DFT results

GGA-PBEsol gives MgLaCuP₂ (space group P3m1) a hole mass (harmonic mean over directions) of 0.385 m_e, a shear modulus (Hill average) of 45.13 GPa, a Young's modulus (Hill average) of 114.6 GPa, an elastic constant C11 of 152.7 GPa and an elastic constant C12 of 46.67 GPa.
LDA predicts that IrAgZn₄Si₂ (space group P6̄m2) (same cell size and shape as IrRhZn₄Si₂) has a density of states within about 0.2 eV of the Fermi level of 0.251 states/eV per atom.
HSE predicts that Li₂SrSiO₄ (space group I4̄2m) has a calculated band gap of 6.95 eV.
rVV10 predicts that ZrNb₂TaS₈ (space group P3m1) (remark: doubtful: two programs disagree under rVV10) has a density of states within about 0.4 eV of the Fermi level of 0.585 states/eV per atom.